{"compound": "the reaction TiF4(g) + N2H4(g) → TiN(s) + 1/2 N2(g) + 4 HF(g)", "method": "optB88-vdW//rev-vdW-DF2", "remark": "this method missed its lab check, putting depositions too far uphill", "electronic reaction energy [eV]": 1.78, "reaction free energy with each gas at 1 bar (200 °C) [eV]": 0.09, "reaction free energy with each gas at 1 bar (300 °C) [eV]": -0.21, "reaction free energy with each gas at 1 bar (400 °C) [eV]": -0.53}
{"compound": "β-gallium oxide", "space_group": "C2/m", "system": "Bi_Ga defect, octahedral Ga site, neutral charge state, defect concentration 1 × 10²⁰ cm⁻³, lattice parameters b < c < a", "method": "PBEsol (partly with r2SCAN force constants) + T-matrix and Boltzmann transport", "remark": "the same calculation in r2SCAN missed its lab check", "lattice thermal conductivity at 300 K (along a) [W/(m K)]": 8.31, "lattice thermal conductivity at 300 K (along b) [W/(m K)]": 14.1, "lattice thermal conductivity at 300 K (perpendicular to a and b) [W/(m K)]": 10.6}
{"compound": "anatase titanium dioxide", "space_group": "I41/amd", "system": "Cr_Ti defect, total magnetization (μB): 2 for q = 0, 3 for q = -1", "method": "HSE", "transition level above valence band (0/-1) [eV]": 1.81, "transition level below conduction band (0/-1) [eV]": 1.87}
{"compound": "rhenium (Re)", "space_group": "P63/mmc", "system": "free-standing 0.48 nm diameter [10-10] nanowire, longitudinal transport at 300 K, 6 atoms per period", "method": "PBEsol + non-self-consistent spin-orbit coupling on rescaled r2SCAN geometries", "remark": "not checked against measurements; functionals differ widely on its moments; very sensitive to the Fermi level", "ballistic conductance [G₀]": 1.08, "ballistic conductance per cross-sectional area [×10¹⁵ S/m²]": 0.456, "ratio to the bulk's ballistic conductance per area": 0.468, "ratio to the bulk's conductivity (at the same constant relaxation time)": 0.133}
{"compound": "amorphous In-Ga oxide (In:Ga = 1:1)", "system": "In atom (with a share of the trapped electrons; neighbours O at 2.12, 2.14, 2.20 and 2.25 Å; H at 1.80 Å; nearest metal In at 3.10 Å; 1.8 Å from the defect) at an O vacancy with one H 2.6 Å away (charge -1; as H on metal; the missing O was bonded to 2 In and 1 Ga; the metals nearest to the vacant site are Ga at 1.6 Å, In at 1.9 Å, In at 2.0 Å, Ga at 3.6 Å and In at 3.7 Å)", "method": "r²SCAN", "remark": "not checked against measurements; a learned potential made the glass; metals trap two of the electrons, and in HSE06 such forms are almost never as stable as charge +1; without the cell's charged background, about 0.2 eV higher per unit of positive charge; with the core hole its sign may differ", "initial-state In 1s binding-energy shift (relative to its element's mean in the defect-free film) [eV]": -0.18, "initial-state In 1s binding-energy shift (relative to the same atom without the defect) [eV]": -0.18}
{"compound": "baddeleyite (zirconia)", "system": "F_O–Hf_Zr pair, charge 0, spin 1/2, on the O site with 3 Zr at a mean 2.09 Å, about C1 symmetry, nucleus: Zr with 7 O at 2.09 to 2.28 Å, 3.37 Å from the atom with the most spin", "method": "r2SCAN on HSE06 geometries", "remark": "not checked against measurements", "quadrupole coupling eQVzz/h of ⁹¹Zr [MHz]": -20.1}
{"compound": "ZrN", "space_group": "Fm-3m", "system": "Nb on Zr's site", "method": "r²SCAN", "remark": "not checked against measurements", "solution energy (against bulk Nb and bulk Zr) [eV]": 1.61}
{"compound": "amorphous In-Ga-Zn oxide (In:Ga:Zn = 5:1:3)", "system": "In atom (bonded to 6 O; 3.86 Å from the defect) at an O vacancy with one H 2.4 Å away (charge -1; as H on metal; the missing O was bonded to 2 In, 1 Ga and 1 Zn; the metals nearest to the vacant site are In at 1.5 Å, In at 1.8 Å, Zn at 2.6 Å, Ga at 2.9 Å and Zn at 3.7 Å)", "method": "r²SCAN", "remark": "such values missed their lab check, which had only other elements; a learned potential made the glass; it may ionize in a larger cell; metals trap two of the electrons, and in HSE06 such forms are almost never as stable as charge +1", "quadrupole coupling C_Q of ¹¹⁵In [MHz]": -322, "field-gradient asymmetry η": 0.67}
{"compound": "a-GaZnO (Ga:Zn = 1:2)", "system": "O atom (bonded to 1 Ga and 2 Zn; to 1 Ga and 3 Zn without the defect; 2.60 Å from the defect) at an O vacancy holding one H (charge -1; as H on metal; the missing O was bonded to 4 Zn; nearest metals Zn at 1.7 Å, Zn at 2.0 Å, Zn at 2.3 Å, Zn at 2.7 Å and Zn at 3.3 Å)", "method": "LAK on r2SCAN geometries", "remark": "such values missed their lab check; a learned potential made the glass; it may ionize in a larger cell; metals trap two of the electrons, and in HSE06 such forms are almost never as stable as charge +1; includes a lasting rearrangement of the glass", "quadrupole coupling C_Q of ¹⁷O [MHz]": 4.44}
{"compound": "a-GaZnO (Ga:Zn = 1:5)", "system": "Zn atom (bonded to 4 O; 3.99 Å from the defect) at an O vacancy (charge +2; the missing O was bonded to 1 Ga and 3 Zn; nearest metals Zn at 2.3 Å, Zn at 2.4 Å, Zn at 2.5 Å, Ga at 3.1 Å and Zn at 3.4 Å)", "method": "HSE06 on r2SCAN geometries", "remark": "such values missed their lab check; a learned potential made the glass; includes a lasting rearrangement of the glass", "quadrupole coupling C_Q of ⁶⁷Zn [MHz]": -16.1}
{"compound": "heavily doped ZnTe (F-43m) with 3.12% substitution of Zn by Li ([Li] = 5.6×10²⁰ cm⁻³)", "system": "neutral dopant repeated periodically, cell clamped at the dopant-free r2SCAN+rVV10 lattice, SO coupling ignored", "method": "TASK on r2SCAN geometries", "remark": "the same calculation in HSE06 missed its lab check", "rise of the absorption edge (undoped host with as many holes in rigid bands) [eV]": 0.281, "optical effective mass (undoped host with as many holes in rigid bands) [m_e]": 0.518, "unscreened plasma energy (undoped host with as many holes in rigid bands) [eV]": 1.22}
{"compound": "gas-phase abstraction Ta((CH3)3CN)(N(CH3)2)3 + CH3 → Ta(CH3C(CH2)(CH3)N)(N(CH3)2)3 + CH4", "method": "ωB97X-D3(BJ)", "C-H distance (reacting bond in the first reactant) [Å]": 1.10, "C-H Mayer bond order (reacting bond in the first reactant)": 0.96, "Hirshfeld charge on the Ta in the first reactant [e]": 0.67, "Hirshfeld charge on the C at the reaction site in the first reactant [e]": -0.12}
{"compound": "layered hexagonal (held flat) ZnO with Na on 8.33% of the cation sites and Ga on 8.33% of the cation sites", "system": "stress-free, one quasi-random Zn40Na4Ga4O48 cell", "method": "HSE06 on r2SCAN+rVV10 geometries", "remark": "not checked against measurements", "highest filled level relative to the wurtzite phase's (aligned at the anions) [eV]": -0.10, "lowest empty level relative to the wurtzite phase's (aligned at the anions) [eV]": 0.09}
{"compound": "PH3 adsorbed on fluorinated MgO(111) with 13.1 bridging F per nm²", "system": "molecular adsorption, coverage 1.09 nm⁻²", "method": "r2SCAN+rVV10", "deformation energy of the surface [eV]": 0.00, "deformation energy of the adsorbate [eV]": 0.00, "interaction energy of the deformed adsorbate and surface [eV]": -0.14, "nonlocal dispersion term of the adsorption energy [eV]": -0.10, "zero-point energy change on adsorption [eV]": 0.03, "highest harmonic wavenumber of the adsorbate [cm-1]": 2403}
{"compound": "formation of the [Sc(C6H5O7)(OH)(H2O)3]⁻ anion by H⁺ release from aqueous [Sc(C6H5O7)(H2O)4]", "system": "ligand, in any protonation state: citrate", "method": "r2SCAN-D4/SMD//B3LYP-D4 with no outer waters and a literature proton hydration energy", "remark": "the same calculation in ωB97M-V/SMD missed its lab check; the method's mean absolute error on like measurements is 4.0 log units", "pKa at 25 °C": 8.7}
{"compound": "Co(acac)2 adsorbed on Si-terminated CoSi2(111) precovered with 2.7 N(CH3)2 per nm²", "system": "1.49 nm² cell, acac: acetylacetonate", "method": "r2SCAN+rVV10//rev-vdW-DF2", "remark": "the same calculation in rev-vdW-DF2 missed its lab check on clean surfaces; may be bound too weakly, as this method favours another spin", "adsorption energy (negative if bound) [eV]": -1.35, "change in adsorption energy from the clean surface (positive if weaker) [eV]": 0.81}
{"compound": "Rh in place of one Pd atom 3.9 Å below the Pd(100) surface", "method": "r2SCAN+rVV10 on rescaled rev-vdW-DF2 geometries", "remark": "the same calculation in rev-vdW-DF2 missed its lab check on pure metals", "substitution energy (Rh taken from solid Rh, Pd returned to solid Pd) [eV]": 0.27}
{"compound": "O vacancy near the a-Al2O3/SnO(001) interface", "system": "layer: amorphous Al2O3, distance from interface 2: 0.8 Å, bonded atoms: 2 Al", "method": "HSE06+D3(BJ)", "remark": "one site in one model; one charge is only metastable; includes a wider rearrangement of the stack; not converged with the cell's size; a lower structure may be missing; this method missed its lab check; includes rebonding", "mass-weighted displacement ΔQ between the charge states (+2/+1) [amu^½ Å]": 15.0}
{"compound": "monoclinic HfO2", "space_group": "P21/c", "system": "Sn on Hf's site next to Y on Hf's site, charge 0, spin 1/2, about C1 symmetry, nucleus: O with 3 Hf at 2.04 to 2.13 Å, 2.77 Å from the atom with the most spin", "method": "HSE", "net p spin on the atom (in its PAW sphere) [electrons]": 0.020}
{"compound": "isolated NO molecule on unsupported graphene with a V6 pore (one hexagon removed) terminated by 6 H atoms, one per edge atom", "method": "r2SCAN+rVV10", "remark": "r2SCAN+rVV10 missed its lab check on the few such cases measured", "energy relative to the free gas (at the transition state for passing through) [eV]": 1.25, "adsorption energy (in its physisorption well, negative if bound) [eV]": -0.182}
{"compound": "third transition state in the aqueous cleavage of the Si-Si bond of SiH(OH)2-SiH3 (a cluster model of silicon) by water (helped by NH3)", "system": "3 further explicit waters, etchant at 1 mol/L, associative path; at this point: Si-Si breaks", "method": "B3LYP-D4/C-PCM", "Si-Si distance (bond to the leaving group) [Å]": 2.972, "magnitude of the imaginary frequency [cm-1]": 153}
{"compound": "single W adatom on the Al_0.75Mn_0.25 top layer of Al(111)", "method": "RPBE", "remark": "the same calculation in r2SCAN+rVV10 missed its lab check on metal adatoms; a lower site may have been missed; the adatom is metastable, as it's lower once it enters or rearranges the surface; the adatom is partly embedded, or the surface buckles under it; the added element's arrangement is assumed", "adsorption energy from the free atom (negative if bound) [eV]": -5.493}
{"compound": "aqueous-phase reaction of HF2⁻ and NH4⁺ with the silicon cluster model SiH2F-SiH3 that breaks the Si–Si bond", "system": "3 more waters included explicitly, 1 mol dm⁻³ etchant with its components already associated, proceeds associatively", "method": "LC-ωPBE-D3(BJ)/SMD//B3LYP-D4", "remark": "this method missed its lab check", "Gibbs energy of the reactant complex relative to the separated reactants (25 °C) [kJ/mol]": 19.7, "Gibbs energy of the first transition state relative to the separated reactants (Si-F forms and 2 H transfers, 25 °C) [kJ/mol]": 29.6, "Gibbs energy of the first intermediate relative to the separated reactants (adduct, 25 °C) [kJ/mol]": 12.6, "Gibbs energy of the second transition state relative to the separated reactants (Si-Si breaks, 25 °C) [kJ/mol]": 89.2, "Gibbs energy of the second intermediate relative to the separated reactants (with the bond broken and a new group on the center, 25 °C) [kJ/mol]": 87.4, "Gibbs energy of the third transition state relative to the separated reactants (Si-O forms and 3 H transfers, 25 °C) [kJ/mol]": 85.9}
{"compound": "beta-silicon carbide", "system": "B_Si–B_Si pair, 3C polytype, charge -1, spin 1/2, about Cs symmetry, nucleus: Si with 4 C at 1.88 to 1.90 Å, 4.92 Å from the atom with the most spin, mean of 2 alike", "method": "DD-PBE0 on HSE06 geometries", "remark": "the isotropic part lacks core polarization", "isotropic ²⁹Si hyperfine coupling a [MHz]": -9.98, "axial ²⁹Si hyperfine coupling b (A∥ = a + 2b) [MHz]": -2.24}
{"compound": "polar orthorhombic (Pca21) ZrO2 with La on 3.12% of the cation sites and H on 1.56% of the anion sites", "system": "stress-free, one quasi-random Zr31LaO63H cell", "method": "r2SCAN+rVV10", "effective coordination number of La": 7.0, "mean bond length of La [Å]": 2.365, "effective coordination number of Zr": 6.7, "mean bond length of Zr [Å]": 2.146, "effective coordination number of O": 3.4, "mean bond length of O [Å]": 2.148}
{"compound": "2H-aluminum nitride", "system": "Cl_i defect", "method": "DD-RSH-CAM", "remark": "this charge state isn't settled", "distance from the Cl atom to its nearest neighbour, N (charge +2) [Å]": 1.61}
{"compound": "adsorbed SiH2Cl on the mixed Ru/Si-terminated (110) surface of CsCl-type RuSi with a precoverage of 12.3 F atoms per nm²", "system": "0.97 nm² of surface per periodic cell", "method": "rev-vdW-DF2", "remark": "the surface itself rearranges; the layer rearranges into a lower form than its reference; an adsorbed state may be short-lived; the layer has a lower arrangement that the search missed; may include a further rebuilding of the surface", "net Bader charge on the adsorbate [e]": 0.29, "work function change on adsorption [eV]": -0.31, "highest harmonic wavenumber of the adsorbate [cm-1]": 2209}
{"compound": "aqueous scission of the tin–oxygen bond in SnF3-OSn(OH)3 (a molecular model for SnO2) by HF in the presence of H3O⁺", "system": "3 extra explicit H2O, [preassociated etchant] = 1 M, via initial coordination of the entering group to the metal", "method": "ωB97M-V/SMD//B3LYP-D4", "remark": "this method missed its lab check; a structure keeps a stray imaginary mode; includes the metal's uptake of water; the metal may hold too few waters; forms with a further bridge, which can be much lower, were left out", "electronic energy of the product complex relative to the separated reactants [kJ/mol]": -272.9}
{"compound": "amorphous In-Ga-Zn oxide (In:Ga:Zn = 5:1:6)", "system": "Zn atom (bonded to 4 O; 2.86 Å from the defect) at an O vacancy (charge 0; the missing O was bonded to 2 In and 2 Zn; nearest metals In at 1.6 Å, In at 1.9 Å, Zn at 2.3 Å, Zn at 2.7 Å and Zn at 2.9 Å)", "method": "r²SCAN", "remark": "such values missed their lab check; a learned potential made the glass; the sign means little, as η is near 1", "quadrupole coupling C_Q of ⁶⁷Zn [MHz]": -12.8, "field-gradient asymmetry η": 0.98}
{"compound": "the aqueous cleavage of the Si-Ge bond of SiF3-Ge(SiH3)3 (a cluster model of SiGe) by F⁻", "system": "3 further explicit waters, etchant at 1 mol/L, associative path", "method": "ωB97M-V/C-PCM//B3LYP-D4", "remark": "this method missed its lab check; the change with temperature is unreliable; rough, as its top isn't a saddle; ωB97M-V's barriers for Ge and SiGe are far above those from measured etch rates", "log10 of the Eyring rate per bond in s⁻¹ (80 °C, 1 mol/L of etchant)": 6.0}
{"compound": "α-cristobalite SiO2(101) with 4.9 single silanols per nm²", "system": "reaction OH* + phenol → OPh* + H2O (surface group's replacement), 1.63 nm² cell", "method": "transition-state theory on r2SCAN+rVV10", "remark": "not checked against measurements", "log10 of the rate constant of crossing the barrier in s⁻¹ (from the adsorbed state, 300 °C)": -0.1, "log10 of the rate constant of crossing the barrier in s⁻¹ (from the adsorbed state, 400 °C)": 1.7}
{"compound": "amorphous mixed oxide of indium, gallium and zinc in the atomic proportions 1:1:2", "system": "Ga atom (bonded to 4 O; 2.54 Å from the defect) at interstitial H (charge -1; as a hydroxyl; nearest metals Zn at 2.4 Å, Zn at 2.5 Å, Zn at 2.5 Å, Ga at 2.5 Å and Zn at 2.9 Å)", "method": "LAK on r2SCAN geometries", "remark": "such values missed their lab check; a learned potential made the glass; it may ionize in a larger cell; metals trap two of the electrons, and in HSE06 such forms are almost never as stable as charge +1", "quadrupole coupling C_Q of ⁷¹Ga [MHz]": -17.7}